First-principles data

* Ti$_{4}$CuGa$_{3}$Ge$_{2}$ (P2/m): DFT (r2SCAN) magnetic moment per atom 0.00 μ_B/atom
* CuIn$_{2}$PS$_{2}$ (I-4m2): DFT (r2SCAN) electronic dielectric permittivity ε$_{el}$ (r2SCAN meta-GGA) 10.10
* Ag4TeSe2 (P1): DFT (r2SCAN) formation energy from the elements -0.08 eV atom⁻¹
* nickeline (nickel arsenide) (P6$_{3}$/mmc): DFT (r2SCAN) superconducting gap variation across the Fermi surface (r2SCAN, SOC-corrected where applicable) 153 %, r2SCAN London penetration depth λ$_{L}$ in the clean limit, including any SOC correction 36 nm, ξ$_{clean}$ (r²SCAN, incl. spin-orbit coupling correction, if any) 940 nm, r2SCAN λ⟨ω²⟩ with spin-orbit correction where applied 133 meV², ω$_{log}$ (r2SCAN, with any SOC correction) 13.5 meV, pair-breaking current density in the absence of defects 8.3 MA/cm²
* SrNi$_{2}$Ge$_{2}$ (I4/mmm), spin-unpolarized: DFT (r2SCAN) elastic shear modulus 39.3 GPa, Young's modulus E 99.8 GPa
* wolframite-type scandium niobate, temperature: 300: hybrid DFT (HSE06) HSE06 κ$_{ph}$(300 K) along the crystallographic c axis from the Peierls–Boltzmann equation 10.81 W/m-K
* Tl$_{2}$Ru$_{2}$O$_{7}$ (Fd-3m): r2SCAN with the gap of HSE06, with independent particles imaginary refractive index k of the film at 365 nm 1.53, 365 nm refractive index (RI) of the film 2.52
* ilmenite-type magnesium metasilicate: DFT (r2SCAN) r2SCAN-BTE phonon thermal conductivity at 300 K, maximised over all directions 28.09 W/m-K
* monoclinic bismuth scandate: DFT (r2SCAN) density 7.28 g cm⁻³, signed distance to the hull of all other phases (positive above) 25 meV/atom, cohesive energy (E$_{coh}$) 5.51 eV atom⁻¹
* ZnBeO2 (Pna21): HSEsol static ε$_{r}$ 8.0
* LaGaTe$_{2}$ (P2$_{1}$/m), element: Ga: r2SCAN+rVV10, harmonic lowest zone-center optical phonon frequency from r2SCAN (imaginary modes shown as negative) 54 1/cm, frequency of the top phonon branch at Γ at the r2SCAN level, ignoring LO-TO splitting 189 1/cm, lowest cell-doubling phonon frequency (r2SCAN, negative if imaginary) 31 1/cm, max. imag. phonon freq. (r2SCAN, listed as negative, 0 if none) 0 1/cm, ω$_{max}$ (r2SCAN) 197 1/cm, average phonon frequency ⟨ω⟩ calculated with r2SCAN 99 1/cm
* GaSb (gallium antimonide): hybrid DFT (HSE06) formation energy from the elements -0.25 eV atom⁻¹; vs observed: formation enthalpy -44 kJ/mol (zincblende, 298 K)
* BaPdIn$_{3}$ (Cmcm): r2SCAN+rVV10 magnetic moment per atom 0.00 μ_B/atom
* orthorhombic ruthenium diboride: r2SCAN, from the Fermi surface average plasma frequency ω$_{p}$ 3.65 eV
* Zr$_{5}$AlSn$_{2}$ (3 2 1) surface (I4/mcm): DFT (PBEsol) surface energy per unit area 1.81 J/m2
* BaBi3 (Pm-3m): r2SCAN+rVV10 bulk modulus B 45 GPa
* MgSbF$_{5}$ (C2/c): r2SCAN+rVV10 cell volume per atom 13.9 Å³ per atom
* NaC$_{6}$O$_{3}$N$_{3}$H$_{15}$Br (P31c): HSE06+D3 magnetic moment per atom 0.00 μ_B/atom
* Ti$_{6}$ON$_{2}$ (Pnnm): DFT (r2SCAN) density 5.00 g cm⁻³, signed distance to the hull of all other phases (positive above) 9 meV/atom, cohesive energy (E$_{coh}$) 6.13 eV atom⁻¹, density of states at the Fermi level 0.35 per eV per atom
* MgCdSn$_{2}$P$_{4}$ (1 2 1) surface (I-4): DFT (r2SCAN) surface energy per unit area 0.83 J/m2
* Hf$_{5}$ZnSb$_{3}$ (10-10) surface (P6$_{3}$/mcm): r2SCAN+rVV10 workfunction 4.26 eV
* Ho6NpO12 (R-3): DFT (r2SCAN) (remark: without scattering by spins) κ$_{ph}$,a (300 K, r2SCAN BTE) 4.45 W/m-K, r2SCAN lattice thermal conductivity κ$_{L}$ in the b direction at 300 K from the phonon Boltzmann equation 4.45 W/m-K, c-axis phonon thermal conductivity κ$_{ph}$ at T = 300 K (Boltzmann transport equation, r²SCAN meta-GGA) 5.54 W/m-K, isotopically pure average lattice thermal conductivity at 300 K (r2SCAN, BTE) 4.81 W/m-K, r2SCAN-BTE phonon thermal conductivity at 300 K, maximised over all directions 5.54 W/m-K
* LiSbS (P4/nmm): HSEsol magnetic moment per atom 0.00 μ_B/atom
* As$_{2}$SO$_{6}$ (P2$_{1}$2$_{1}$2): r2SCAN+D4 elastic shear modulus 13 GPa, Young's modulus E 34 GPa
* Ni$_{4}$AlSi$_{3}$ (R3): r2SCAN, harmonic ω$_{max}$ (r2SCAN) 415 1/cm, lowest cell-doubling phonon frequency (r2SCAN, negative if imaginary) 105 1/cm, band-edge frequency ratio f$_{upper}$/f$_{lower}$ of the first phononic bandgap calculated with r2SCAN (1 if no gap exists) 1.07, harmonic vibrational heat capacity per unit volume at 298 K calculated with r2SCAN 3.227 MJ/(m³·K)
* ZrGe$_{2}$O$_{6}$ (Pbcn): DFT (r2SCAN) calculated Kane parameter E$_{p}$ for the transition across the lowest direct bandgap 0.67 eV
* Zr$_{4}$PbC$_{3}$ (R-3m): Eliashberg theory (on r2SCAN's linear response, with PBEsol's spin-orbit correction) r2SCAN electronic specific heat coefficient γ, including any spin-orbit correction 9.80 mJ/(mol K²), anisotropic Eliashberg Tc with the r2SCAN functional (incl. SOC correction, if any) 1.4 K, electron-phonon coupling constant λ 0.46, isotropic Eliashberg T$_{c}$ 1.1 K, r2SCAN London penetration depth λ$_{L}$ in the clean limit, including any SOC correction 60 nm, ξ$_{clean}$ (r²SCAN, incl. spin-orbit coupling correction, if any) 438 nm
* Hf3Te2 (I4/mmm): r2SCAN+rVV10, quasi-harmonic to first order r2SCAN Grüneisen parameter γ at 300 K 0.78
* Mn$_{3}$FeGe$_{2}$ (0 1 1) surface (Ibam): r2SCAN+rVV10 workfunction 4.53 eV
* Na2Ti3Cl8 (R-3m): r2SCAN+U (remark: the magnetic order is undecided) maximum local moment m$_{max}$ 1.57 μ_B, J$_{s}$ 0.07 T, ferromagnetic stabilization energy relative to the lowest competing magnetic order -17 meV per magnetic atom
* La$_{2}$SiO$_{5}$ (lanthanum oxyorthosilicate) (C2/c): hybrid DFT (HSE06) calculated E$_{g}$ (direct) 6.37 eV
* thorite (thorium orthosilicate): DFT (r2SCAN) density 6.65 g cm⁻³, signed distance to the hull of all other phases (positive above) -20 meV/atom, cohesive energy (E$_{coh}$) 7.26 eV atom⁻¹; vs observed: density 6.7 g/cm³ (thorite)